DFT results

The reaction Si-O + H2S → Si-SH + H-O of one molecule with one Si-O bond in amorphous La2Si2O7 (at one 1.58 Å bond picked for a low product, with the attacked Si bonded to 4 O, and the leaving O to 1 Si and 2 La at angles of 103° and 147° to the bond, in the product) was studied in r²SCAN+rVV10 (remark: a learned potential made the glass; other bonds change too; the molecule falls apart with no barrier; the attacked bond doesn't fully break), where its separation between the Si under attack and the departing O equals 1.64 Å, its Si–S distance (attacked atom to the molecule's S) equals 2.43 Å, its d(S_molecule–H_transferred) equals 3.86 Å and its interatomic distance between the departing O and the migrating H equals 1.03 Å. The reaction Si-O + HBr → Si-Br + H-O of one molecule with one Si-O bond in fluorosilicate glass (SiOF) with 7% F (modelled as Si36F8O68) (at one 1.62 Å bond picked for a low transition state, with the attacked Si bonded to 1 F and 3 O, and the leaving O to 2 Si at an angle of 133° to the bond, at the transition state) was studied in r²SCAN+rVV10 (remark: the glass is a bond-switching model), where its separation between the Si under attack and the departing O equals 1.84 Å, its Si–Br distance (attacked atom to the molecule's Br) equals 2.57 Å, its d(Br_molecule–H_transferred) equals 2.05 Å and its interatomic distance between the departing O and the migrating H equals 1.02 Å. The reaction Si-O + H2S → Si-SH + H-O of one molecule with one Si-O bond in non-crystalline SiO₂ with 1 mol of OH per 6 mol of Si (simulation cell Si₃₆O₇₅H₆) (reaction product at one 1.63 Å bond chosen for a low-energy saddle point, where the attacked Si had 4 O neighbours and the leaving O had 2 Si, its other bond lying at 136° to this one) was studied in r²SCAN+rVV10 (remark: the glass is a bond-switching model), where its separation between the Si under attack and the departing O equals 2.41 Å, its Si–S distance (attacked atom to the molecule's S) equals 2.11 Å, its d(S_molecule–H_transferred) equals 3.10 Å and its interatomic distance between the departing O and the migrating H equals 0.97 Å. The reaction Si-O + H2S → Si-SH + H-O of one molecule with one Si-O bond in amorphous HfSiO4 (at one 1.65 Å bond picked as typical, with the attacked Si bonded to 4 O, and the leaving O to 1 Si and 2 Hf at angles of 95° and 127° to the bond, in the product) was studied in r²SCAN+rVV10 (remark: a learned potential made the glass; other bonds change too; the molecule splits at another bond first), where its separation between the Si under attack and the departing O equals 3.07 Å, its Si–S distance (attacked atom to the molecule's S) equals 2.18 Å, its d(S_molecule–H_transferred) equals 2.10 Å and its interatomic distance between the departing O and the migrating H equals 0.98 Å.